Calculated properties

optB88-vdW gives Hf3Al4B2 (R32) a density of states N(E) averaged over approximately EF ± 0.4 eV of 0.152 states/eV per atom, an arithmetic mean of the Voigt and Reuss shear moduli of 75.20 GPa, a Young's modulus E in the Hill approximation of 189.1 GPa, a Γ-point frequency of the computational cell's topmost phonon branch of 599.2 cm^-1, a VRH Poisson's ratio of 0.257 and an isotropic aggregate VP of 5.358 km/s. MACE-MPA-0 (machine-learned potential) predicts that InGaS2 (P2_1/m) ((010) plane strained biaxially by +1.6%) has a cell volume per atom of 31.7 A^3/atom. HSE03 gives MgCu2In2S5 (Cm) ((010) plane strained biaxially by +3%) a cell volume per atom of 22.7 A^3/atom. DFT-LDA predicts that YScTe (P4/nmm) has a density of states N(E) averaged over approximately EF ± 0.4 eV of 0.872 states/eV per atom. DFT (PBEsol) gives GaAlAs2 (R3m) (using the GaAlP2 cell parameters) an avg. NN distance rNN of 2.369 Å and an average As-site bond length (4 nearest neighbors) of 2.370 Å. r2SCAN meta-GGA gives BaYTe2 (R-3m) a basal-plane ρλ of 21.08 10⁻¹⁶ Ω m² and a ρ0λ along c of 26.67 10⁻¹⁶ Ω m². r2SCAN meta-GGA gives MgYSiGe2 (P3m1) (using the MgYGaGe2 cell parameters) a density of states N(E) averaged over approximately EF ± 0.2 eV of 0.438 states/eV per atom, a Drude plasma energy ħω_p averaged over directions of 4.526 eV, an in-plane Drude plasma frequency of 5.153 eV, a bare c-axis plasma frequency ωp,c of 2.888 eV, a direction-averaged resistivity scaling figure of merit (ρ0λ) of 16.07 10⁻¹⁶ Ω m² and a basal-plane ρλ of 12.97 10⁻¹⁶ Ω m². MACE-MPA-0 (machine-learned potential) predicts that Li2CrO2 (P-3m1) (remark: not the ground state) has a K0 of 83 GPa.